Simulation summary

low-density a-InGaZnO4 (ρ = 5.24 g/cm³), In atom (bonded to 5 O at 2.09 to 2.17 Å), defect-free, quenched sample 2 by LAK on r2SCAN geometries (remark: such values missed their lab check, which had only other elements; a learned potential made the glass) => nuclear quadrupole interaction constant C_Q(¹¹⁵In) 101 MHz
hydrogenated amorphous silicon, with 10% H (modelled as H12Si108), one Ar atom, at one cell's lowest site, centred 2.83 Å from the nearest atom of the undisturbed glass, closest contact Ar to Si 2.98 Å by r2SCAN+rVV10 (remark: not checked against measurements; a learned potential made the glass) => incorporation energy E_inc (free-gas reference, negative means bound) 0.57 eV, zero-point energy correction to the solution energy 0.02 eV
reaction of Ti(N(CH3)2)2Cl2* with Al(CH3)3* to form Ti(N(CH3)2)2Cl* and Al(CH3)3Cl* on Al-terminated Al3Ti(110) by r2SCAN+rVV10//rev-vdW-DF2 (remark: this method puts whole depositions too far uphill) => reaction energy with each species adsorbed separately 0.53 eV
B adatom on Mo(110) by rev-vdW-DF2 => shortest B–Mo bond length between adsorbate and surface 2.09 Å
clean Si-Co-Si trilayer-terminated CoSi2(111), surface Co atom (bonded to 7 Si, and to Al of the adsorbate; 0.6 Å below the adsorbate-free surface's top heavy atom; one of 3 alike) beside reacted AlMe3 (split into CH3Al (on Co and Si) and 2 × CH3 (on Si)), coverage 0.91 per nm² by RPBE ΔSCF on r2SCAN+rVV10 geometries (remark: its lab check passed, but had no case like this; other products may be lower) => ΔBE(Co 2p3/2) vs. the substrate peak -0.32 eV
gas-phase dissociative electron attachment e⁻ + SiMe3(dmp) → SiMe3 + dmp⁻, dmp: 3-dimethylaminopropyl by r2SCAN-D4//ωB97X-D3(BJ) (remark: not checked against measurements) => 0 K thermochemical threshold energy 3.59 eV
splitting of a free SnH(SiH3) molecule into neutral Sn(SiH3) and H fragments by B2GP-PLYP-D3(BJ)//ωB97X-D3(BJ) (remark: not checked against measurements) => bond dissociation energy at 0 K 2.47 eV
α-cristobalite SiO2(101) with 4.9 single silanols per nm², surface O atom (bonded to Si, and to Si of the adsorbate; 0.1 Å above the adsorbate-free surface's top heavy atom) beside the adsorbed product of the step O-SiMe2(NMe2)* + iPrOH → O-SiMe2(OiPr)* + HNMe2 (earlier: SiMe2(NMe2)2 binds at O-H and loses NMe2 as HNMe2), coverage 0.61 per nm² by r2SCAN+rVV10 (remark: the product may have lower forms) => bond distance R(O–Si) 1.60 Å, O–Si bond length to the adsorbate 1.62 Å
H_i defect in amorphous Ga-Zn oxide, cation ratio Ga:Zn = 2:1, charge -1, as a hydroxyl whose O is bonded to Ga at 1.99 Å, Ga at 2.01 Å, with the next O 2.19 Å from H by r2SCAN meta-GGA (remark: a learned potential made the glass; this method's wavenumbers just missed their lab check) => harmonic O–H stretch wavenumber 3719 cm⁻¹, d(O–H) 0.966 Å, Bader charge on H 0.57 e
an isolated pair of neutral Ne and K atoms, lowest electronic state found, relative to the separate atoms by scalar-relativistic LDA (remark: not checked against measurements) => interaction energy at a separation of 0.125 Å 9658.1 eV, interaction energy at a separation of 0.15 Å 7092.4 eV, interaction energy at a separation of 0.2 Å 4136.4 eV, interaction energy at a separation of 0.25 Å 2593.1 eV, interaction energy at a separation of 0.3 Å 1731.3 eV, interaction energy at a separation of 0.35 Å 1223.2 eV
β-gallium sesquioxide, substitutional Al on the Ga site adjacent to an O interstitial, charge -1, spin 1/2, on the Ga site with 6 O at a mean 2.00 Å, about C1 symmetry, nucleus: Ga with 6 O at 1.93 to 2.15 Å, 2.54 Å from the atom with the most spin by HSE06 hybrid DFT (remark: this charge is never the stable one; the isotropic part lacks core polarization) => isotropic hyperfine parameter a(⁶⁹Ga) -30.6 MHz, b(⁶⁹Ga) (axial hf term, A∥ = a + 2b) -0.83 MHz
reaction Cu(dmap)2* → Cu(dmap)* + dmap* on Al-terminated θ-CuAl2(001) precovered with 1.1 dmap per nm², 1.83 nm² cell, dmap: 1-dimethylamino-2-propoxide by harmonic transition-state theory on rev-vdW-DF2 (remark: this method missed its lab check on clean surfaces' barriers; the surface itself rearranges; may be too fast, as any rise to the separated fragments isn't counted) => log10(k_f/s⁻¹) at 200 °C 10.4, log10(k_f/s⁻¹) at 300 °C 10.7, log10(k_f/s⁻¹) at 400 °C 11.0, log10 of the reactive sticking coefficient at 300 °C, neglecting site blocking by the layer 0.0
clean Si(001)-2×1, reaction PH3(g) → PH2* + H* (dissociative adsorption; PH2 goes to the Si atom and H to the C atom) at the two atoms of one dimer (bare Si and bare C), 2.36 nm² cell by r2SCAN+rVV10 (remark: not checked against measurements) => energy of reaction, from isolated reactants to product -2.47 eV
Si(111), with one H on each top Si atom, then modified (added H: 1.7 per nm²), recoil ejection of SiH from the surface, kick along the outward normal to the group SiH as a whole, which has 3 Si-Si bonds to the surface and whose Si lies 1.50 Å below the highest atom, 1.15 nm² cell at 0 K by r2SCAN meta-GGA (remark: Bader's method divides the host's own bonds unreliably) => q(Si) of the kicked atom (Bader partitioning, before recoil) 0.61 e, avg. Bader charge (bonded Si neighbors, pre-kick) 0.63 e
hydroxylated m-HfO2(-111) slab with 2.3 singly coordinated and 2.3 bridge-bonded OH groups per nm² of surface, S atom (in C2H5S; bonded to C, and to 2 Hf of the surface) of the adsorbed product of the step OH* + EtSH → SEt* + H2O, coverage 0.76 per nm² by HSE06 ΔSCF on r2SCAN+rVV10 geometries (remark: its lab check passed, but had no case like this; the product may have lower forms) => binding energy E_b of the sulfur 2p3/2 level with respect to the vacuum level of the surface without adsorbates (calibrated to one measured line) 166.61 eV
CH2C(C)CH2O* → CH2C(C)CHO* + H* on Ru(10-15) by harmonic transition-state theory on rev-vdW-DF2 (remark: this method missed its lab check on barriers) => log10(k_f/s⁻¹) at 200 °C 6.9, log10(k_f/s⁻¹) at 300 °C 8.0, log10(k_f/s⁻¹) at 400 °C 8.7, log10 k_b (s⁻¹ per site, unit coverages) at 300 °C 4.2
TiN in Fm-3m, (221) surface, unreconstructed, vicinal to N-ended (111), second lowest-energy edge termination in PBEsol at midway chemical potentials, whose least coordinated atom is N with 2 neighbours, with 0.33 more N atoms per period than the crystal and its terraces would have by RPBE on rescaled PBEsol geometries (remark: not checked against measurements) => work function φ 7.11 eV; vs lab value: TiN (Fm-3m): work function 3.74 eV
bare NiAl(110), HfCl4 adsorbed, 0.92 nm² cell by r2SCAN+rVV10 => shift in the slab cell's dipole moment caused by adsorption (positive end towards vacuum counted as positive) -0.02 e Å, work function change upon adsorption 0.03 eV, zero-point energy correction to the adsorption energy 0.01 eV, entropy of adsorption in the harmonic approximation at 250 °C and 1 bar -170 J/(mol K)
LuSi (lutetium monosilicide) in Cmcm, No. 63, 0.2 at.% excess Si by RPBE + dilute-defect thermodynamics (remark: the same calculation in r2SCAN missed its lab check on diffusion in compounds) => apparent activation energy of b-axis diffusion at 300 °C, Lu vacancy mechanism, formation plus migration 3.34 eV, effective Arrhenius activation energy at 300 °C for interstitial diffusion of Lu along [010], defect formation included 9.24 eV, effective Arrhenius activation energy at 300 °C for interstitial diffusion of Si along [010], defect formation included 3.25 eV
the gas-phase reaction TeH(NEtMe) → TeH(NHMe) + C2H4 by transition-state theory on ωB97M-V//PBE0-D3(BJ) (remark: not checked against measurements) => log10[k∞(200 °C)/s⁻¹] -17.3, log10[k∞(300 °C)/s⁻¹] -11.9, log10[k∞(400 °C)/s⁻¹] -8.1
gaseous Co2(CO)8⁻, doublet, rearranged, anion of: dicobalt octacarbonyl by ωB97X-D3(BJ) => ZPE correction 1.766 eV
non-crystalline In-Zn oxide of metal composition In:Zn = 1:1, In atom (bonded to 5 O; to 6 O without the defect; 2.57 Å from the defect) at an O vacancy (charge +2; the missing O was bonded to 1 In and 3 Zn; nearest metals Zn at 2.0 Å, Zn at 2.2 Å, Zn at 2.5 Å, In at 2.6 Å and Zn at 3.4 Å) by LAK on r2SCAN geometries (remark: such values missed their lab check, which had only other elements; a learned potential made the glass) => nuclear quadrupole interaction constant C_Q(¹¹⁵In) 187 MHz
amorphous phase of In-Ga-Zn-O with 2:1:3 cation stoichiometry, Zn atom (neighbours O at 1.92, 1.95, 1.96 and 2.03 Å; nearest metal Zn at 2.87 Å; 4.13 Å from the defect) at an O vacancy (charge +1; the missing O was bonded to 1 In and 2 Zn; nearest metals Zn at 1.5 Å, In at 2.0 Å, Zn at 2.6 Å, Zn at 3.3 Å and Zn at 3.4 Å) by HSE06 on r2SCAN geometries (remark: not checked against measurements; a learned potential made the glass; it may ionize in a larger cell; the isotropic part lacks core polarization; this form is never the stable one in HSE06) => ⁶⁷Zn isotropic hyperfine parameter A_iso 28.4 MHz, smallest-magnitude principal value of the ⁶⁷Zn hyperfine tensor 26.4 MHz, ⁶⁷Zn hyperfine tensor eigenvalue of second-largest magnitude 27.2 MHz, largest-magnitude principal value of the ⁶⁷Zn hyperfine tensor 31.5 MHz
RuSi (ruthenium monosilicide) in Pm-3m, No. 221, free-standing (100) slab, 0.73 nm thick,, 5 atomic layers, both faces Si-terminated by PBEsol on rescaled r2SCAN geometries => N(E_F) 0.758 states/(eV atom)
surface reaction SiCl3CH3_ads → SiCl2CH3_ads + Cl_ads on NiSi(111), Ni/Si termination by optB88-vdW//rev-vdW-DF2 (remark: the same calculation in rev-vdW-DF2 missed its lab check) => transition-state energy relative to the adsorbed reactant 0.64 eV, transition-state level on the energy profile, with the gas-phase reactant as zero 0.08 eV
the gas-phase dissociative ionization e⁻ + GeMeI2 → GeI2⁺ + CH3 + 2 e⁻ by B2GP-PLYP-D3(BJ)//ωB97X-D3(BJ) (remark: not checked against measurements) => 0 K thermochemical threshold energy 10.26 eV
H abstraction from adsorbed SiH3OC(CF3)(CHC(CF3)(O)), giving SiH2OC(CF3)(CHC(CF3)(O))* + H*, on Rh(211) by RPBE//rev-vdW-DF2 (remark: a much lower path may exist; it probably has a faster way to split; no saddle was found on the path; further bonds break past the saddle) => barrier along the proposed path, relative to the adsorbed reactant 0.68 eV, peak energy of the proposed reaction pathway with respect to the gaseous reactant 0.22 eV
zincblende Si0.5Ge0.5, Ge interstitial, an ordered alloy, net spin 1 μB at charge +1 and 0 μB at charge 0, in a metastable form at charge +1 by DD-r2SCAN + one-dimensional multiphonon theory with HSE06 coupling (remark: one charge is never the lowest (negative U); the same atoms are lower as another defect; one vibration describes it poorly; such values missed their lab check badly, and real capture can be far faster) => direct NMP hole capture cross section, 300 K, charge state 0 6.6e-15 cm²
a free-standing (011) film of 8 cation layers cut from antipolar orthorhombic (Pbca) ZrO2, indexed on a 10.1 × 5.3 × 5.1 Å cell, with 6 H2O taken up on each face per 74 Å² cell by r2SCAN+rVV10 (remark: not checked against measurements) => average surface M–O_3c bond length 2.13 Å, mean Bader charge q_B of μ_3-O at the surface -1.32 e, average bond length of surface OH bonded to 1 metal atom 2.18 Å, avg. OH Bader charge (at the surface, bound to 1 cation) -0.71 e, ⟨M–OH⟩ bond length for surface OH shared by 2 metal centers 2.17 Å, mean Bader charge of surface μ_2-OH -0.70 e
V_O defect in the interface region of a-HfO2 on a-InGaZnO4, 6.3 Å into the amorphous InGaZnO4 from interface 1 by r2SCAN meta-GGA (remark: one site in one model; a metastable level in HSE06; the glass itself may hold the carrier; includes a wider rearrangement of the stack; the same calculation in HSE06 missed its lab check) => E(+1/0) − E_V, with E_V of amorphous InGaZnO4 0.84 eV
aqueous binding of C7H4O3²⁻ to [Ni(H2O)6]²⁺ yielding [Ni(C7H4O3)(H2O)4] + 2 H2O, ligand, in any protonation state: salicylate by ωB97M-V/SMD//B3LYP-D4 with no outer waters (remark: this method missed its lab check; the method's mean absolute error on like measurements is 8.1 log units) => log10 of the complex formation constant at 25 °C 20.4, standard-state reaction Gibbs free energy (25 °C) -116.4 kJ mol⁻¹
amorphous phase of In-Ga-Zn-O with 2:1:2 cation stoichiometry, O atom (of a hydroxyl; neighbours Zn at 1.92 Å (which has 4 O), In at 2.18 Å (5 O); H at 0.990 Å; 0.99 Å from the defect) at interstitial H (charge +1; as a hydroxyl; nearest metals Zn at 2.4 Å, In at 2.5 Å, Ga at 2.5 Å, Ga at 2.5 Å and Zn at 2.6 Å), 1 eV broadening, energy scale calibrated to ZnO's measured peak by r2SCAN with half a core hole (remark: not checked against measurements; a learned potential made the glass) => σ_peak of the O K-edge absorption (single peak) 1.60 Mb